DFT results

Q: What does r2SCAN+rVV10 give for Hf₈B₃Te₆ (R3̄m, #166)?
A: The volumetric mass density is 10.45 g cm⁻³, the ΔE vs. competing phases is 52 meV atom⁻¹, the cohesive energy Ec is 5.99 eV atom⁻¹ and the electronic DOS g(EF) is 0.51 per eV per atom.

Task: estimate the r2SCAN result for CrHf₂CN₂ (C2/m, #12).
Answer: volumetric mass density 11.26 g cm⁻³, ΔE vs. competing phases 80 meV atom⁻¹, cohesive energy Ec 6.81 eV atom⁻¹ and electronic DOS g(EF) 0.20 per eV per atom